{"formula": "antipolar orthorhombic (Pbca) ZrO2 with Gd on 3.12% of the cation sites, Sc on 3.12% of the cation sites and compensating vacancies on 1.56% of the O sites", "case": "stress-free, one quasi-random Zr30GdScO63 cell", "xc": "r²SCAN+rVV10", "effective coordination number around Gd": 6.0, "mean bond distance of Gd to its bonded neighbours [Å]": 2.287, "effective coordination number around Zr": 6.7, "mean bond distance of Zr to its bonded neighbours [Å]": 2.146, "effective coordination number around Sc": 6.8, "mean bond distance of Sc to its bonded neighbours [Å]": 2.171}
{"formula": "interstitial Cl in amorphous InGaZnO4 of low density (5.24 g/cm³)", "case": "at a site where it rests at charge -1 as a chloride ion, with Cl bonded to Zn at 2.47 Å, In at 2.68 Å, Fermi level at the conduction band minimum, against ½Cl2", "xc": "HSE06", "remark": "a learned potential made the glass; not checked against measurements; one site in one model", "E_form, charge state -1 [eV]": -1.27}
{"formula": "isolated neutral N–Os diatomic system", "case": "lowest electronic state found, relative to the separate atoms", "xc": "scalar-relativistic PBE0", "remark": "not checked against measurements", "interaction potential at an internuclear distance of 0.5 Å [eV]": 794.6, "interaction potential at an internuclear distance of 0.6 Å [eV]": 435.8, "interaction potential at an internuclear distance of 0.7 Å [eV]": 240.7}
{"formula": "SiO2(0001) (α-quartz, 9.7 geminal silanols per nm² as prepared) after adsorption of HF to a coverage of 5.6 per nm²", "case": "1.44 nm² cell", "xc": "rev-vdW-DF2//r²SCAN+rVV10", "vacuum-level shift ΔE_vac from the unmodified surface, with the slab-interior potential as reference [eV]": -0.06}